compound  space group  case  functional  remark  result
amorphous oxide with a metal composition of In:Ga:Zn = 3:2:1  -  O atom (of a hydroxyl; neighbours Zn at 1.93 Å (which has 4 O), Zn at 1.94 Å (4 O); H at 0.983 Å; 0.98 Å from the defect) at interstitial H (charge +1; as a hydroxyl; nearest metals Zn at 2.4 Å, Ga at 2.5 Å, Zn at 2.5 Å, In at 2.9 Å and In at 3.1 Å)  LAK on r2SCAN geometries  such values missed their lab check; a learned potential made the glass  ¹⁷O QCC (C_Q) 6.45 MHz; electric field gradient asymmetry parameter 0.58
a shorted capacitor of polar (Pca21) HfO2 (001) between Ti-ended TiN(111) electrodes  -  8 cation planes thick, rock-salt TiN strained to fit the film, abrupt single-domain model, polarization counted from cubic fluorite, with 1/2 O removed and 1/2 N added for each outermost cation at its top interface, polarized away from the top interface  PBEsol on r2SCAN+rVV10 geometries  not checked against measurements; includes any change in the interface's reconstruction  energy change from the stoichiometric interface (relative to O2 and N2 at 0 K, uncorrected) 1.80 eV per O replaced
N-covered Si(100) at 3.4 N atoms/nm², starting from the clean p(2×2) buckled-dimer surface  -  1.18 nm^2 surface supercell  r2SCAN+rVV10  a rebuilt layer, which a real surface needn't reach; from a provisional projection  initial-state average ICOHP of the back bonds to Si left unbroken, for surface Si that gains 1 added N neighbors -5.28 eV; mean ICOHP of the intact Si–Si back bonds after modification, for surface Si bonded to 1 added N -5.41 eV
bare, unpassivated (111) Cu2O  -  C atom (bonded to O and Mo, and to O and 2 Cu of the surface) of intact adsorbed Mo(CO)6, surface concentration Γ = 0.81 nm⁻²  r2SCAN ΔSCF on r2SCAN+rVV10 geometries  not checked against measurements; another termination may be more stable; the surface is metastable, as it has a lower form; partly dissociated, with a bond stretched by over 18%; includes a rearrangement of the slab; a bond of the surface opens  initial-state part of the C 1s shift (relative to C bonded to O and Mo in gaseous hexacarbonylmolybdenum) 1.18 eV
an O vacancy with added H and F near the interface of amorphous Al2O3 on amorphous SiO2  -  1.2 Å into the amorphous Al2O3 from interface 1  r2SCAN  one site in one model; includes a wider rearrangement of the stack; the same calculation in HSE06 missed its lab check  Fermi level above the amorphous Al2O3 VBM at which charge states +2 and 0 have equal formation energy 1.73 eV
amorphous oxide with a metal composition of In:Ga:Zn = 3:1:1  -  Zn atom (bonded to 4 O; 3.81 Å from the defect) at an O vacancy (charge 0; the missing O was bonded to 4 In; nearest metals In at 1.8 Å, In at 1.9 Å, In at 2.3 Å, In at 2.8 Å and Zn at 3.8 Å)  LAK on r2SCAN geometries  such values missed their lab check; a learned potential made the glass; the structure isn't a minimum in HSE06; includes a lasting rearrangement of the glass  ⁶⁷Zn quadrupolar coupling constant C_Q 11.7 MHz
4H-silicon carbide  -  B on the Si site adjacent to As on the Si site (B_Si–As_Si), 4H polytype, charge 0, on the Si site with 4 C at 1.88 to 1.89 Å and the Si site with 4 C at 1.89 to 1.90 Å, atom: C with 1 B at 1.77 Å, 2 Si at 1.90 to 1.91 Å and 1 As at 1.93 Å, 1.8 Å from the defect  PBEsol ΔSCF on r2SCAN geometries  such values missed their lab check  ΔEB(C 1s) relative to the same site in the perfect lattice 0.55 eV; C 1s binding energy minus its site-averaged value in the defect-free lattice 0.57 eV
wurtzite AlN  P63mc  Hf on Al's site next to Zr on Al's site, in its lowest form at each charge  DD-r2SCAN  its two charges lie on unlike sites or axes; not checked against measurements  (+1/0) thermodynamic transition level above the valence band edge 4.71 eV; rate of change with pressure of ET − EV for the (+1/0) level 0 meV/GPa; pressure coefficient of EC − ε(+1/0) 44 meV/GPa
shorted capacitor of tetragonal (P4mm) BaTiO3 (001) between Ru(0001) electrodes  -  11 cation planes thick, ending in TiO2, hcp Ru strained to fit the film, abrupt single-domain model  RPBE on r2SCAN+rVV10 geometries  the same calculation in r2SCAN+rVV10 missed its lab check; carriers spilled into the film in r2SCAN+rVV10, so barriers and fields reflect a pinned band edge, not the interface; includes any change in the interface's bonding  change in electron Schottky barrier height on polarization reversal (P away from minus toward the electrode) 0.28 eV
rutile GeO2  P42/mnm  Pt on Ge's site, charge +1, spin 1/2, about D2h symmetry, nucleus: Ge with 6 O at 1.85 to 1.92 Å, 3.48 Å from the atom with the most spin, mean of 4 alike  HSE06  the isotropic part lacks core polarization  a_iso(⁷³Ge) 2.06 MHz; ⁷³Ge axial hyperfine parameter b (defined by A∥ = a + 2b) -0.05 MHz
rhombohedral indium gallium zinc oxide  R3m, No. 160  B on the Ga site (B_Ga), ordered supercell, defect charge +2, B displaced from the lattice site after relaxation  r2SCAN + T-matrix  not checked against measurements; the defect's scattering is probably a little low; a charged defect's resonance can depend on the cell's size; the real, disordered material conducts heat much less well  minimum resonant phonon-scattering frequency, sharp or broad, from the phase shifts δ(ω) 2.5 THz
diffusion of the interstitial H along the coincidence interface of NiAl(110) with O-terminated α-quartz SiO2(0001)  -  near-coincidence 15:8 cell, rotated through 30°, SiO2 layer under 2.9% and 0.8% in-plane strain  RPBE  the same calculation in r2SCAN missed its lab check; an idealized interface; some host atoms leave their sites in the lowest form  diffusion barrier along [1-10] 1.16 eV; migration barrier along the easiest direction, referenced to bulk 0.23 eV; migration barrier in the easiest direction minus the bulk's, plus the segregation energy -1.13 eV
short-circuited MoSi2(001)/Hf0.5Zr0.5O2(001)/MoSi2(001) capacitor with a ferroelectric Pca2_1 film and Si-terminated electrodes  -  8 cation planes thick, ordered alloy, tetragonal MoSi2 strained to fit the film, abrupt single-domain model, polarization counted from cubic fluorite  RPBE on r2SCAN+rVV10 geometries  not checked against measurements  through-thickness electric field in the film (positive along P, negative against it) 5.4 MV/cm
the aqueous conversion of [Ti(C6H13NO3)(OH)2] (distorted octahedral, singlet, ligand bound by 2 alcohol O, 1 alcohol OH and 1 amine N, protonated at coordinated alcohol O) to [Ti(C6H12NO3)(OH)] (trigonal bipyramidal, singlet, ligand bound by 3 alcohol O and 1 amine N)  -  balanced by liquid water; ligand, in any protonation state: triethanolamine  ωB97M-V/SMD//B3LYP-D4 with no outer waters  not checked against measurements  ΔG⦵ at 25 °C -15.5 kJ/mol
hydroxylated (-111) face of monoclinic-phase HfO2 with singly coordinated OH at 2.3 nm⁻² and bridging OH at 2.3 nm⁻²  -  band of the bend of OH bonded to two Hf (the lower in wavenumber of 2 such; one mode per cell) at the reacting site before the step O-H* + GaEt3 → O-GaEt2* + C2H6, supercell cross-section 1.3 nm²  rev-vdW-DF2  such values missed their lab check in r2SCAN+rVV10  band position (harmonic approximation) 947 cm⁻¹
CH3CH2I* dissociation to C2H5* + I* on PF3/Rh(111) with 3.0 PF3 species/nm²  -  cell cross-section 1.01 nm^2  rev-vdW-DF2  this method missed its lab check on clean surfaces' barriers; any barrier to entering the layer is left out  transition-state energy relative to the gas-phase reactant -0.85 eV